{"formula": "Si at the Ir/α-Al₂O₃ coincidence phase boundary, (111) plane of Ir against the Al-terminated (0001) plane of α-Al₂O₃", "case": "one solute atom per 0.77 nm², matched at 3:1 surface cells, rotated by 30°, Al2O3 strained by -1.1% and -1.1%", "xc": "r2SCAN meta-GGA", "remark": "not checked against measurements; an idealized interface, with no sites tried inside the Al2O3; the cell's two interfaces act on each other across the thin layer", "free-surface segregation energy from a substitutional site in bulk Ir (negative if bound) (solute on the Ir fracture surface) [eV]": -0.98}